First-principles data

We ran rev-vdW-DF2//r2SCAN+rVV10 on the reaction CBr4(g) → CBr3* + Br* (dissociative adsorption; CBr3 goes to the In atom and Br to the N atom) at two bonded surface atoms (bare In and bare N) on clean (10-10) face of InN (lateral cell area of 1.61 nm²) (remark: r2SCAN+rVV10 missed its lab check on barriers) and found that its energy barrier measured from the adsorbed state is 0.65 eV, its energy of the transition state above the separated reactants is -0.43 eV and its reverse activation energy is 1.26 eV.
We ran r2SCAN+rVV10 on the etch step *Ru + *O → RuO(g) (the Ru is an adatom, and takes O from the terrace) on Ru(10-10) with its terrace covered by 1.1 O per nm² (A = 0.92 nm² per surface cell) (remark: not checked against measurements; a structure isn't fully relaxed; its electronic state is in doubt; r2SCAN+rVV10's magnetism here may be an artefact) and found that its activation energy is 0.76 eV and its backward barrier from the adsorbed product state is 0.74 eV.
We ran HSE06-D3(BJ)//r2SCAN+rVV10 on the reaction B-O-H* + Sn(NMe2)4 → B-O-Sn(NMe2)3* + HNMe2 (next cycle's ligand exchange; following O-H* + BCl3 → O-BCl2* + HCl and then O-BCl2* + H2O → O-BCl(OH)* + HCl and then O-BCl(OH)* + H2O → O-B(OH)2* + HCl; the grafted B is bonded to one O of the surface) on α-cristobalite SiO2(101) with 4.9 single silanols per nm² (1.63 nm² cell) (remark: r2SCAN+rVV10 missed its lab check on barriers; a lower path may exist) and found that its reaction barrier with respect to the adsorbed initial state is 0.42 eV, its ΔETS (vs. separated reactants) is -1.04 eV, its backward activation energy from the adsorbed product complex is 1.12 eV and its overall Ea (max. rise from any state to a later state, incl. desorption) is 1.46 eV.
We ran rev-vdW-DF2//r2SCAN+rVV10 on the reaction O-H* + SiH2(NEt2)2 → O-SiH2(NEt2)* + HNEt2 (first ligand exchange) on hydroxylated wurtzite ZnO(10-10), with 3.0 terminal OH, 3.0 bridging OH and 3.0 H2O per nm² (1.34 nm² cell) (remark: r2SCAN+rVV10 missed its lab check on barriers; a higher saddle may lie on the way; a lower path may exist; crowded by its periodic images) and found that its E_act, greatest rise from an energy minimum to a first-order saddle point is 0.33 eV and its energy of the transition state above the separated reactants is -0.37 eV.
We ran HSE06-D3(BJ)//r2SCAN+rVV10 on the reaction SH* → S* + H* (decomposition of an adsorbed fragment; the group's H moves to a surface As atom that is bonded to its site) at two bonded surface atoms (Ga-SH and As-H) on otherwise unpassivated GaAs(110) surface (lateral cell area of 1.35 nm²) (remark: r2SCAN+rVV10 missed its lab check on barriers) and found that its activation energy is 2.01 eV and its reverse activation energy is 0.71 eV.
When the etch step (*N)2SiF2 + HCl(g) + NH3(g) → (*N)SiClF2 + *NH + NH3(g) (HCl breaking the Si-N back bond, with NH3 as the proton's relay; once the site has reacted with 1 HF; the site also has a dative bond to *NH2) on β-Si3N4(0001) with surface group densities of 6.0 nm⁻² for NH2 and 6.0 nm⁻² for NH (1.50 nm² slab model) is calculated with r2SCAN+rVV10 (remark: this method missed its lab check on barriers; a higher saddle may lie on the way; other bonds change too; the saddle covers only a later part of the step), the activation energy Ea with respect to the adsorbed reactant state is 2.82 eV and the ΔETS vs. isolated reactants is 1.11 eV.
We ran rev-vdW-DF2//r2SCAN+rVV10 on the ligand transfer F* + SiCl4 → Cl* + SiFCl3, which hands Cl to a top Li atom (originally bonded to 5 F) on (100) LiF surface (A = 1.18 nm² per surface cell) (remark: r2SCAN+rVV10 missed its lab check on barriers; a higher saddle may lie on the way; a lower path may exist; the saddle covers only a later part of the step) and found that its energy barrier from the adsorbed state is 0.99 eV, its ΔETS (relative to the separated reactants) is 0.69 eV and its overall activation barrier including product desorption (maximum energy increase from any state to a subsequent one) is 0.99 eV.
We ran ωB97M-V//r2SCAN+rVV10 on the ligand transfer F* + BCl3 → Cl* + BFCl2, which hands Cl to a top Al atom (originally bonded to 2 O and 2 F; already with 1 Cl in place of as many F) on fluorinated α-Al2O3(0001) with 10.2×10¹⁴ F/cm² (A = 1.37 nm² per surface cell) (remark: r2SCAN+rVV10 missed its lab check on barriers; a lower path may exist; the saddle may be that of another motion; the starting surface has a lower form) and found that its energy barrier from the adsorbed state is 2.46 eV, its ΔETS (relative to the separated reactants) is 1.94 eV, its backward barrier from the adsorbed product state is 1.67 eV and its overall activation barrier including product desorption (maximum energy increase from any state to a subsequent one) is 2.46 eV.
When the etch step (*Si)SiF3 + HF(g) + NH3(g) → *SiH + NH3(g) + SiF4(g) (HF breaking the last Si-Si back bond, with NH3 as the proton's relay; once the site has reacted with 2 HF) on Si(110) with a monolayer of H (one on each outermost Si atom) (1.25 nm² slab model) is calculated with RPBE//r2SCAN+rVV10 (remark: r2SCAN+rVV10 missed its lab check on barriers), the activation energy Ea with respect to the adsorbed reactant state is 0.75 eV.
We ran PBE0-D3(BJ) on r2SCAN+rVV10 geometries on the reaction Si-N + CH3OH → Si-OCH3 + H-N of one molecule with one Si-N bond in Si2N2O with an amorphous structure (one reaction site chosen for its low-lying saddle point, scissile bond 1.73 Å, target Si with a first shell of 1 O and 3 N, leaving N shared by 3 Si at 93° and 156° to the scissile bond) (remark: barely checked against measurements; a learned potential made the glass; other bonds change too; probably about 0.2 eV too low, to judge by coupled cluster on molecules; includes the molecule's move from another atom, where it may react more easily; the attacked bond doesn't fully break; a higher saddle may lie on the way) and found that its ΔE‡ relative to the molecule's lowest minimum beside the bond is 0.99 eV.
When the reaction Zn(C2H5)2(g) → ZnC2H5* + C2H5* (dissociative adsorption; ZnC2H5 goes to the N atom and C2H5 to the Al atom) at two bonded surface atoms (bare Al and bare N) on AlN(11-20) (clean surface) (lateral cell size 1.07 nm²) is calculated with r2SCAN+rVV10 (remark: this method missed its lab check on barriers; no saddle was found; the barrier from the intact adsorbed state is unknown; the path is probably at a poor site), the forward barrier relative to the initial state of the path is 0.00 eV.
When the reaction Zn(C2H5)2(g) → ZnC2H5* + C2H5* (dissociative adsorption; ZnC2H5 goes to the P atom and C2H5 to the In atom) at two top atoms that face each other across a trough (bare In and bare P) on clean InP(110) (1.47 nm² cell) is calculated with r2SCAN+rVV10 (remark: this method missed its lab check on barriers), the reaction barrier with respect to the adsorbed initial state is 0.26 eV, the ΔETS (vs. separated reactants) is -0.93 eV, the reverse activation energy is 0.20 eV and the overall activation energy (maximum energy increase from any state to any later state) is 0.26 eV.
When the etch step (*P)2(*PBr)GaBr → the surface without it + GaBr(g) (GaBr leaving; once the site has reacted with 1 Br2) on bare GaP(110) surface (A = 1.25 nm² per surface cell) is calculated with r2SCAN+rVV10 (remark: not checked against measurements; a spin crossing wasn't calculated; a structure isn't fully relaxed; it's only for a move to another site; its electronic state is in doubt; the saddle may be that of another motion), the activation energy is 2.98 eV and the backward barrier from the adsorbed product state is 1.15 eV.
When the reaction SH* → S* + H* (decomposition of an adsorbed fragment; the group's H moves to a surface Ge atom that is two bonds from its site, and its S atom bonds to a surface Ge atom that is bonded to its site) at the two atoms of one dimer (Ge-SH and Ge-H) on otherwise uncovered germanium (001) surface with 2×1 periodicity (lateral cell area of 2.56 nm²) is calculated with rev-vdW-DF2//r2SCAN+rVV10 (remark: r2SCAN+rVV10 missed its lab check on barriers; may be too high, as neighbouring dimers tilt alike at a saddle), the E_act, greatest rise from an energy minimum to a first-order saddle point is 1.15 eV and the activation energy of the reverse step, largest rise from a minimum to a saddle is 1.16 eV.
When the reaction Si-O + NH3 → Si-NH2 + H-O of one molecule with one Si-O bond in CaMgSi2O6 with an amorphous structure (one scissile bond of 1.7 Å selected for a low-lying transition state, with 5 O around the target Si and 2 Si around the leaving O, whose other bond is at 126° to it) is calculated with r2SCAN+rVV10 (remark: barely checked against measurements; a learned potential made the glass; other bonds change too; probably about 0.2 eV too low, to judge by coupled cluster on molecules; the search is unsure in glasses with a metal; includes the molecule's move from another atom, where it may react more easily), the ΔE‡ relative to the molecule's lowest minimum beside the bond is 0.60 eV.
When the reaction O-H* + Ti(NMe2)4 → O-Ti(NMe2)3* + HNMe2 (first ligand exchange) on hydroxylated (111) surface of bixbyite-type Y2O3, bearing 3.1 bridging OH groups per square nanometre (lateral cell area of 1.94 nm²) is calculated with ωB97M-V//r2SCAN+rVV10 (remark: r2SCAN+rVV10 missed its lab check on barriers; a higher saddle may lie on the way; other bonds change too), the energy barrier measured from the adsorbed state is 1.32 eV and the effective energy barrier including the desorption step (largest climb from any state to any later state) is 1.32 eV.